{"compound": "WMoSTe2Se", "space_group": "Pmn21", "method": "HSE06", "remark": "doubtful: it includes the strain energy of another functional's geometry", "ΔE_mix vs. Pmn21 WMoSSe3 and Pmn21 WMoSTe3 [meV per atom]": -13.59}